Simulation summary

compound & case & method & remark & result \\
\hline
an O vacancy with added S near the interface of amorphous Al2O3 on amorphous InGaZn4O7 & 0.1 Å into the amorphous Al2O3 from interface 1 & HISS & one site in one model; a nearby site is lower; a lower state of another sort isn't counted; a lower structure may be missing; the defect moves or rebonds away from this site; its depth differs with its charge; not checked against measurements & binding energy of S relative to a free S atom (positive if bound), Fermi level at the VBM of amorphous InGaZn$_{4}$O$_{7}$ 8.10 eV \\
an O vacancy with added S near the interface of HfO2 on Si(001) & 0.3 Å into the amorphous HfO2 from interface 1, the upper (001) face of Si against HfO2 & r²SCAN & one site in one model; the defect moves or rebonds away from this site; a nearby site is lower; not checked against measurements & binding energy E$_{b}$ referenced to an isolated S atom, positive for a bound state, with the defect charge unchanged at 0 4.96 eV; S binding energy with respect to the isolated atom, Fermi energy at the centre of the Si band gap (positive if binding is favourable) 4.96 eV; S detachment energy to a free atom (electron chemical potential at the Si conduction band bottom, positive if bound) 4.96 eV \\